First-principles data

With DFT-HSE06, we obtain for monoclinic Al3Ga3S6Te2Se [Cm] an energy of mixing from AlGaS2Se and AlGaS2Te in the Cm structure of 0.688 meV/atom.